1. TiNb2Ta2C5 (space group R3m), neutral Ta-on-Nb antisite defect (Ta_Nb) (site 1 of 2), 40 atoms per supercell, pure elements as reference: SOGGA (remark: doubtful: it includes the strain energy of another functional's geometry) defect formation enthalpy ΔH_f -0.07 eV
2. MoAl5 (space group P6322), Na substituting for Al (site 1 of 3), 1 in 40: r²SCAN+SOC electronic density of states near the Fermi level (within about 0.4 eV) 0.220 states/eV per atom
3. InLa2Ge2 (space group P4/mbm): r²SCAN+SOC electronic density of states near the Fermi level (within about 0.4 eV) 0.439 states/eV per atom
4. L10 PtNi, Li substitutional on Pt (Li_Pt), site fraction 1/16: r²SCAN substitution energy E_sub -0.15 eV
5. H6AlO4I (space group C2/c), Sn substitutional on Al (Sn_Al), site fraction 1/4: MACE-MPA-0+D3(BJ) (machine-learned potential) substitution energy E_sub 4.79 eV
6. (1 1 0) Al2RhNb surface (space group P4/mmm), 10.4 Å thick layer: HSE calculated energy gap 0.00 eV
7. ordered BeSe0.5Te0.5 (space group I-42d): PET-MAD-S 1.6 (machine-learned potential) Hill shear modulus 46.82 GPa, E_Hill 113.1 GPa, elastic tensor component C11 108.8 GPa, elastic tensor component C12 41.69 GPa, elastic tensor component C13 42.98 GPa, elastic tensor component C33 108.6 GPa
8. ordered PtSe1.5Te0.5 (space group C2/m): r²SCAN+rVV10 cell volume per atom 21.9 Å3/atom
9. Cu3Au-type Ir3V, Ti substitutional on vanadium (Ti_V), site fraction 1/8: HSE substitution energy E_sub -1.26 eV
10. (1 0 1) Al4NiSc2Ge2 surface (space group I4/mmm), 7.8 Å thick layer: r²SCAN E_surf 1.36 J m⁻²
11. Cd4Mg2S4TeSe (space group Cm): GGA-PBEsol bulk modulus B_0 54 GPa
12. CoZnTe2O6 (space group P21/c): MACE-MPA-0 (machine-learned potential) cell volume per atom 12.7 Å3/atom
13. (0001) GaCo2Ge2 surface (space group P-3m1), 4.7 Å thick layer: DFT-LDA electronic density of states near the Fermi level (within about 0.2 eV) 0.733 states/eV per atom
14. Ga3Co4Fe (space group P4/mmm), neutral Co-on-Ga antisite defect (Co_Ga) (8-fold site), supercell of 32 atoms: r²SCAN+rVV10 (remark: doubtful) total spin moment per cell 29.71 μ_B
15. In5NP2As2 (space group Cm), neutral In vacancy (site 3 of 5), 30-atom cell: r²SCAN total spin moment per cell 0.926 μ_B, maximum spin magnetic moment on a single atom 0.099 μ_B
16. Al3NiFe2 (space group P4/mmm), Cd substitutional on Al (Cd_Al) (next to 6 Al and 8 Fe), site fraction 1/12: PBEsol+DMFT long-time d-shell moment in the paramagnet (maximum over sites) 0.556 μ_B, maximum instantaneous local moment of a d shell 1.728 μ_B
17. (11-20) HfGa2CdO6 surface (space group P-3m1), 3.4 Å thick layer: GGA-PBEsol calculated energy gap 2.48 eV
18. cuprous aluminum tetrabromide (space group C2): HSE median energy of optical excitations 9.576 eV
19. Al3Mn4Ta (space group P4/mmm): PBEsol+DMFT long-time d-shell moment in the paramagnet (maximum over sites) 2.567 μ_B, maximum instantaneous local moment of a d shell 2.954 μ_B
20. AgPtCuAl5 (space group Cmcm): GGA-PBEsol electronic density of states near the Fermi level (within about 0.4 eV) 0.367 states/eV per atom, E_mix (ref. Ag2CuAl5 and Pt2CuAl5, both Cmmm) 5.794 meV/atom
21. (10-11) Cu2Ir3 surface (space group R-3m), 6.9 Å thick layer: BEEF-vdW E_vac − E_F 5.22 eV
22. AlGa3In4Sb8 (space group Pm), neutral Sb vacancy (V_Sb) (site 2 of 8), 32 atoms per supercell, pure elements as reference: PBEsol+D3(BJ) (remark: doubtful: it includes the strain energy of another functional's geometry) defect formation enthalpy ΔH_f 2.56 eV
23. In4Ga2PAs5 (space group P1), Ti substituting for In (site 1 of 4), 1 in 12: Hartree-Fock total spin moment per cell 1 μ_B, maximum spin magnetic moment on a single atom 0.962 μ_B
24. akimotoite (magnesium metasilicate), Pt substitutional on Mg (Pt_Mg), site fraction 1/8: r²SCAN cell parameter a 4.747 Å, unit cell dimension c 13.81 Å, mean dopant–neighbour distance over the 6 closest atoms 2.201 Å, relative change in mean atomic volume 2.526 %